DFT results

* amorphous Al2O3 on amorphous In3GaZn2O8, O atom (bonded to 1 Al at 1.76 Å and 2 In at 2.06 to 2.09 Å; 2.9 Å from the defect's centre; 2.2 Å into the amorphous In3GaZn2O8 from the interface) at an O vacancy with added S (charge 0; 0.4 Å into the amorphous Al2O3 from the interface) in a stack: HSE06 (remark: one small model of the interface; includes a wider rearrangement of the stack) IAO-derived net atomic charge q(O) in the ground state -0.86 e
* HfO<sub>2</sub>/SiO<sub>2</sub>/(001) Si heterostructure, O atom (bonded to 1 Si at 1.58 Å and 1 Hf at 2.02 Å with an angle of 128°; 2.2 Å from the defect's centre; 0.6 Å into the amorphous HfO2 from the SiO2/HfO2 interface nearest the channel's upper face) at an O vacancy (charge +1; spin moment 1 μB; 2.7 Å into the amorphous HfO2 from the SiO2/HfO2 interface nearest the channel's upper face) in a stack: HSE06 (remark: one small model of the interface) IAO-derived net atomic charge q(O) in the ground state -0.86 e